Calculated properties

r²SCAN gives Zr4InBi2 (space group I-42d) a 400–700 nm absorption cross section per volume of a sphere in water in the small-particle limit of 15 μm²/μm³ and a 700–1350 nm absorption cross section per volume of a sphere in water in the small-particle limit of 5.9 μm²/μm³.

r²SCAN predicts that HfTiCoNi (space group F-43m) has a 400–700 nm absorption cross section per volume of a sphere in water in the small-particle limit of 14 μm²/μm³ and a 700–1350 nm absorption cross section per volume of a sphere in water in the small-particle limit of 6.9 μm²/μm³.

r²SCAN predicts that Cu3Co3Se8 (space group R-3m) has a 400–700 nm absorption cross section per volume of a sphere in water in the small-particle limit of 19 μm²/μm³ and a 700–1350 nm absorption cross section per volume of a sphere in water in the small-particle limit of 6.7 μm²/μm³.

r²SCAN predicts that IrS2 (space group C2/m) has a 400–700 nm absorption cross section per volume of a sphere in water in the small-particle limit of 7.6 μm²/μm³ and a 700–1350 nm absorption cross section per volume of a sphere in water in the small-particle limit of 3.6 μm²/μm³.